{"formula": "IrCa4O6", "sg": "#167", "xc": "DFT (r2SCAN)", "DOS(EF) [per eV per atom]": 0.074}
{"formula": "Al2Au4Ba3", "sg": "#12", "xc": "DFT (r2SCAN)", "DOS(EF) [per eV per atom]": 0.47}
{"formula": "Hf3Mn2Au", "sg": "P4/mmm", "xc": "DFT (r2SCAN)", "DOS(EF) [per eV per atom]": 1.03}
{"formula": "Cr3Mo2C2", "sg": "#12", "xc": "DFT (r2SCAN)", "DOS(EF) [per eV per atom]": 0.60}
{"formula": "Y5S6", "sg": "#12", "xc": "DFT (r2SCAN)", "DOS(EF) [per eV per atom]": 0.37}
{"formula": "Ga3Pd2Zr2", "sg": "#12", "xc": "DFT (r2SCAN)", "DOS(EF) [per eV per atom]": 0.37}
{"formula": "ScCoSi2", "sg": "Pnma", "xc": "DFT (r2SCAN)", "DOS(EF) [per eV per atom]": 0.20}
{"formula": "Ti3Pd2Pt", "sg": "P4/mmm", "xc": "DFT (r2SCAN)", "DOS(EF) [per eV per atom]": 0.73}
{"formula": "AlZnAg3Mg", "sg": "#63", "xc": "DFT (r2SCAN)", "DOS(EF) [per eV per atom]": 0.26}
{"formula": "Sc2CoGaC", "sg": "P4/mmm", "xc": "DFT (r2SCAN)", "DOS(EF) [per eV per atom]": 0.49}
{"formula": "Pa2OsSi2", "sg": "Immm", "xc": "DFT (r2SCAN)", "DOS(EF) [per eV per atom]": 1.03}
{"formula": "In2Ag3MgY3", "sg": "#38", "xc": "DFT (r2SCAN)", "DOS(EF) [per eV per atom]": 0.63}
{"formula": "PbAgDy", "sg": "#186", "xc": "DFT (r2SCAN)", "DOS(EF) [per eV per atom]": 0.13}
{"formula": "ordered ScAs0.75P0.25", "sg": "#65", "xc": "DFT (r2SCAN)", "DOS(EF) [per eV per atom]": 0.11}
{"formula": "Au3RuLa4", "sg": "#6", "xc": "DFT (r2SCAN)", "DOS(EF) [per eV per atom]": 0.76}
{"formula": "Ga2Au5Cu4", "sg": "#12", "xc": "DFT (r2SCAN)", "DOS(EF) [per eV per atom]": 0.27}
{"formula": "PaCa2H8", "sg": "#71", "xc": "DFT (r2SCAN)", "DOS(EF) [per eV per atom]": 0.14}
{"formula": "Al2MgLa2", "sg": "#65", "xc": "DFT (r2SCAN)", "DOS(EF) [per eV per atom]": 1.09}
{"formula": "Mg5PtIn", "sg": "P4/mmm", "xc": "DFT (r2SCAN)", "DOS(EF) [per eV per atom]": 0.33}
{"formula": "InCuNiNb", "sg": "#216", "xc": "DFT (r2SCAN)", "DOS(EF) [per eV per atom]": 0.54}
{"formula": "Mo2W", "sg": "#63", "xc": "DFT (r2SCAN)", "DOS(EF) [per eV per atom]": 0.48}
{"formula": "Pb2YbP2", "sg": "#166", "xc": "r2SCAN+rVV10", "DOS(EF) [per eV per atom]": 0.14}
{"formula": "Sn2CuPd4Y", "sg": "#166", "xc": "DFT (r2SCAN)", "DOS(EF) [per eV per atom]": 0.43}
{"formula": "Pd6Cu2Ge", "sg": "C2/m", "xc": "DFT (r2SCAN)", "DOS(EF) [per eV per atom]": 0.39}